Calculated properties

cubic LaPd3(110) grown on B3 AlSb(110) | r2SCAN+rVV10 | shortest film–substrate distance: 2.53 Å | interfacial dipole energy: -0.605 eV
cubic ScPt3(100) grown on cubic CaS(100), lattice match 2 | r2SCAN+rVV10 | shortest film–substrate distance: 2.43 Å | interfacial dipole energy: 2.06 eV
Pm-3m CoAl(100) on Pbca PdS2(001) | r2SCAN+rVV10 | shortest film–substrate distance: 2.13 Å | interfacial dipole energy: -0.300 eV
hexagonal Ru(0001) grown on rhombohedral Al2O3(0001) | r2SCAN+rVV10 | shortest film–substrate distance: 2.38 Å | interfacial dipole energy: 1.93 eV
tetragonal Pd4Se(001) grown on trirutile MgSb2O6(001) | r2SCAN+rVV10 | shortest film–substrate distance: 2.05 Å | interfacial dipole energy: -1.43 eV
Cmcm Zr3AlN(001) on P21/c ZrO2(110) | r2SCAN+rVV10 | shortest film–substrate distance: 2.08 Å | interfacial dipole energy: 1.10 eV
tetragonal NbPd3(001) grown on tetragonal SnO2(100), lattice match 3 | r2SCAN+rVV10 | shortest film–substrate distance: 1.79 Å | interfacial dipole energy: -1.15 eV
hexagonal NbN(10-10) grown on hexagonal AlN(10-10) | r2SCAN+rVV10 | shortest film–substrate distance: 1.54 Å | interfacial dipole energy: 0.645 eV
orthorhombic perovskite SrNbO3(100) grown on cubic MgAl2O4(110) | r2SCAN+rVV10 | shortest film–substrate distance: 1.84 Å | interfacial dipole energy: -0.593 eV
Cmcm Nb2B3(010) on I4/mmm Ba2SnO4(001) | r2SCAN+rVV10 | shortest film–substrate distance: 1.87 Å | interfacial dipole energy: 3.30 eV
orthorhombic Pd2B(010) grown on trirutile ZnSb2O6(100) | r2SCAN+rVV10 | shortest film–substrate distance: 1.33 Å | interfacial dipole energy: -1.84 eV
rutile-type IrO2(110) grown on tetragonal MgF2(110) | r2SCAN+rVV10 | shortest film–substrate distance: 2.01 Å | interfacial dipole energy: 0.0358 eV
orthorhombic Cr3C2(001) grown on antifluorite K2Te(110) | r2SCAN+rVV10 | shortest film–substrate distance: 2.71 Å | interfacial dipole energy: 2.85 eV
cubic LaNi2(110) grown on cubic ZnS(110) | r2SCAN+rVV10 | shortest film–substrate distance: 2.18 Å | interfacial dipole energy: -2.33 eV
monoclinic PbTi3O7(001) grown on cubic C(111) | r2SCAN+rVV10 | shortest film–substrate distance: 1.42 Å
hexagonal Ho(0001) grown on hexagonal GaN(10-10) | r2SCAN+rVV10 | shortest film–substrate distance: 2.40 Å | interfacial dipole energy: -0.330 eV
cubic TiIr3(110) grown on tetragonal CuAlS2(110) | r2SCAN+rVV10 | shortest film–substrate distance: 2.25 Å | interfacial dipole energy: -0.0659 eV
B2 PrCd(110) grown on α-CaF2(110) | r2SCAN+rVV10 | shortest film–substrate distance: 2.54 Å | interfacial dipole energy: 2.35 eV
orthorhombic PdP2O6(010) grown on cubic PbS(100) | r2SCAN+rVV10 | shortest film–substrate distance: 2.48 Å
cementite-type Cr3C(010) grown on cubic Ge(111) | r2SCAN+rVV10 | shortest film–substrate distance: 2.40 Å | interfacial dipole energy: -0.0225 eV
fcc Cu(111) grown on trigonal SnSe2(0001) | r2SCAN+rVV10 | shortest film–substrate distance: 2.33 Å | interfacial dipole energy: -0.375 eV
rhombohedral MgPSe3(0001) grown on cubic C(111) | r2SCAN+rVV10 | shortest film–substrate distance: 1.92 Å
ReO3-type ScF3(100) grown on cubic AlP(100), lattice match 2 | r2SCAN+rVV10 | shortest film–substrate distance: 1.93 Å | interfacial dipole energy: -0.118 eV
D019 Ti3Al(0001) grown on cubic NaBr(100) | r2SCAN+rVV10 | shortest film–substrate distance: 2.78 Å | interfacial dipole energy: 1.91 eV
cubic TiN(100) grown on 3R-CuCrO2(1-102) | r2SCAN+rVV10 | shortest film–substrate distance: 2.04 Å | interfacial dipole energy: -0.607 eV
hexagonal AuSn(10-11) grown on tetragonal SnO2(100), lattice match 2 | r2SCAN+rVV10 | shortest film–substrate distance: 2.11 Å | interfacial dipole energy: -1.72 eV
hexagonal Mn5Ge3(0001) grown on rhombohedral Bi2Se3(0001) | r2SCAN+rVV10 | shortest film–substrate distance: 2.55 Å | interfacial dipole energy: -1.43 eV
R32 Ni3Se2(11-20) on P4/nmm LiOH(001) | r2SCAN+rVV10 | shortest film–substrate distance: 2.02 Å | interfacial dipole energy: 2.72 eV
body-centered cubic K(100) grown on B1 MgO(100) | r2SCAN+rVV10 | shortest film–substrate distance: 3.11 Å | interfacial dipole energy: 0.381 eV
fcc Cu(111) grown on monoclinic HfO2(10-1) | r2SCAN+rVV10 | shortest film–substrate distance: 1.97 Å | interfacial dipole energy: 0.719 eV
face-centered cubic Pt(110) grown on hexagonal GaN(11-20), lattice match 2 | r2SCAN+rVV10 | shortest film–substrate distance: 2.07 Å | interfacial dipole energy: 0.594 eV
MAX-phase Zr2InN(0001) grown on tetragonal GeO2(100) | r2SCAN+rVV10 | shortest film–substrate distance: 2.09 Å | interfacial dipole energy: -1.09 eV